DFT results

[GGA-PBE] Y2ScInN4 [R-3m], +3% biaxial strain in the (10-10) plane: out-of-plane strain normal to (10-10) = -1.672 %